Calculated properties

Q: What does r²SCAN give for SrAg4In4 (I4/m)?
A: The electronic density of states at the Fermi level N(E_F) is 0.31 per eV per atom.

Task: estimate the r²SCAN result for VWN (P4/nmm).
Answer: DOS at E_F with SOC 0.43 per eV per atom and cohesion energy calculated with SO coupling 6.38 eV atom⁻¹

Task: estimate the r²SCAN+rVV10 result for AgSnGeTe3 (P2_1/m).
Answer: average atomic basin volume of silver from Bader analysis 20.2 Å³, average atomic basin volume of tin from Bader analysis 25.1 Å³, average atomic basin volume of germanium from Bader analysis 20.0 Å³ and average atomic basin volume of tellurium from Bader analysis 34.2 Å³

Q: What does r²SCAN give for Ca2MgPtAl3Ge2 (Amm2)?
A: The shear modulus μ is 57.0 GPa, the elastic modulus is 138 GPa, the Poisson's ratio ν is 0.21, the theoretical density is 5.04 g/cm3, the modulus of hydrostatic compression is 79.5 GPa and the universal elastic anisotropy index is 0.17.

Task: estimate the r²SCAN result for Al3TiN4 (Pm-3m).
Answer: μ_Ti 0.14 Bohr magnetons

Task: estimate the r²SCAN result for MnPd6Cu2 (C2/m).
Answer: bulk modulus K 169 GPa

Q: What does r²SCAN+U give for Cs3Co2F9 (C2/c)?
A: The formation enthalpy is -2.61 eV atom⁻¹.

Q: What does r²SCAN give for Ac2Au3Al4Sn (P-4m2)?
A: The electronic density of states at the Fermi level N(E_F) is 0.34 per eV per atom.

Task: estimate the r²SCAN result for BaZnSi (P6_3/mmc).
Answer: reflection dip wavelength λ_dip 540 nm and reflectance at the dip 31 %

Q: What does r²SCAN give for V6AlAs (Pm-3)?
A: The formation enthalpy is -0.35 eV atom⁻¹.

Task: estimate the r²SCAN result for Rh7Sn3 (C2/m).
Answer: elastic stiffness constant C44 110 GPa, elastic stiffness constant C55 73.9 GPa, elastic stiffness constant C66 108 GPa, elastic stiffness constant C15 20.0 GPa, elastic stiffness constant C25 16.4 GPa and elastic stiffness constant C35 -21.6 GPa

Q: What does r²SCAN give for Ti2N (dititanium nitride) (P-31m)?
A: The calculated bandgap is 0.00 eV.

Task: estimate the r²SCAN+rVV10 result for vacancy-ordered double perovskite Cs2RhCl6.
Answer: NN Rh–Cl separation 2.33 Å and NN Cs–Cl separation 3.57 Å

Q: What does r²SCAN+rVV10 give for CsScUSe5 (Cmcm)?
A: The electric field gradient V_zz at Cs is 5.32 ×10²¹ V/m², the electric field gradient asymmetry η at the cesium nucleus is 0.09, the Cs NQCC (absolute value) is 0.442 MHz, the highest Cs NQR frequency is 0.095 MHz, the electric field gradient V_zz at Sc is 1.89 ×10²¹ V/m² and the electric field gradient asymmetry η at the scandium nucleus is 0.44.

Q: What does r²SCAN+rVV10 give for nitronium nitrate (dinitrogen pentoxide) (P6_3/mmc)?
A: The hole effective mass m_h* in the (001) plane is 2.7 m0 and the c-axis hole mass m_h,c is 26 m0.

Q: What does r²SCAN give for Ba2PdGa3 (Fmmm)?
A: The Ba 5p orbital occupancy per atom is 6.0, the E_F-referenced center of mass of the occupied Ba 5p partial DOS is -13.76 eV, the Pd 4d orbital occupancy per atom is 9.5, the E_F-referenced center of mass of the occupied Pd 4d partial DOS is -2.84 eV, the Ga 4s orbital occupancy per atom is 1.3 and the E_F-referenced center of mass of the occupied Ga 4s partial DOS is -6.18 eV.

Task: estimate the r²SCAN result for Rb2O2 (Cmce).
Answer: density of states effective mass for electrons 2.0 m0, CB effective density of states at 300 K 7.3e+19 cm⁻³, splitting between the lowest and second-lowest conduction bands 0.99 eV, hole effective mass m_p* 11 m0, DOS effective mass m*_DOS (holes) 14 m0 and N_V (300 K) 1.3e+21 cm⁻³

Task: estimate the r²SCAN result for Hf6RuSb2 (P-62m).
Answer: formation enthalpy -0.55 eV atom⁻¹

Q: What does r²SCAN give for Sc2TaPd9 (P4/mmm)?
A: The calculated bandgap is 0.00 eV.

Q: What does r²SCAN+U give for Fe12O13 (P1)?
A: The elastic stiffness constant C44 is 66.9 GPa, the elastic stiffness constant C55 is 63.0 GPa, the elastic stiffness constant C66 is 66.9 GPa, the elastic stiffness constant C14 is 7.4 GPa, the elastic stiffness constant C15 is 8.2 GPa and the elastic stiffness constant C16 is 10.2 GPa.

Q: What does r²SCAN give for LiHgPS4 (I-4)?
A: The volume is 23.6 Å³/atom.

Q: What does r²SCAN give for Ca2Cu4InSn3 (P-4m2)?
A: The Cu 3d orbital occupancy per atom is 9.8, the E_F-referenced center of mass of the occupied Cu 3d partial DOS is -3.27 eV, the In 5s orbital occupancy per atom is 1.3, the E_F-referenced center of mass of the occupied In 5s partial DOS is -5.73 eV, the In 5p orbital occupancy per atom is 2.5 and the E_F-referenced center of mass of the occupied In 5p partial DOS is -3.13 eV.

Task: estimate the r²SCAN result for BaMg2IrIn (P4/mmm).
Answer: DOS at E_F with SOC 0.45 per eV per atom

Task: estimate the r²SCAN result for SrRhCu2 (R3m).
Answer: average Bader charge of Sr 1.37 e, average Bader charge of Rh -0.90 e and average Bader charge of Cu -0.24 e

Q: What does r²SCAN give for MnNi5Zn4 (P4/mmm)?
A: The bulk modulus K is 166 GPa.

Task: estimate the r²SCAN with spin–orbit coupling result for S (P3121).
Answer: r2SCAN gap with SOC 2.13 eV
When S (native sulfur, Fddd) is measured, the band gap is 2.6 eV (approximate).

Task: estimate the r²SCAN result for MnPt6Ge (P4/mmm).
Answer: elastic stiffness constant C11 301 GPa, elastic stiffness constant C12 195 GPa, elastic stiffness constant C13 185 GPa, elastic stiffness constant C33 305 GPa, elastic stiffness constant C44 80.8 GPa and elastic stiffness constant C66 97.0 GPa

Task: estimate the HSE result for Ba3CeMgS6 (R-3c).
Answer: calculated smallest valence-to-conduction band separation at the same k-point 2.21 eV, calculated E_g (with SOC) 2.07 eV and calculated direct band gap with SOC 2.07 eV

Q: What does r²SCAN+rVV10 give for Cu2CdGeTe2Se2 (C2)?
A: The energy offset between the first and second valence bands is 0.03 eV.

Task: estimate the r²SCAN result for Pd6Au3Sb (P2_1/m).
Answer: electronic density of states at the Fermi level N(E_F) 0.34 per eV per atom

Task: estimate the r²SCAN result for RaBi2Nb2O9 (Fmm2).
Answer: electric field gradient V_zz at Nb -5.41 ×10²¹ V/m², electric field gradient asymmetry η at the niobium nucleus 0.88, Nb NQCC (absolute value) 41.9 MHz and highest Nb NQR frequency 6.52 MHz

Task: estimate the r²SCAN+rVV10 shifted to the HSE06 gap result for Cs2TiI4F2 (C2/m).
Answer: long-wavelength refractive index 2.05, high-frequency dielectric constant ε_∞ 4.20, refractive index at 589 nm 2.49, zero-frequency electronic birefringence Δn(0) 0.372, 589 nm birefringence 1.113 and absorption threshold for vertical transitions at α = 1 μm⁻¹ 2.08 eV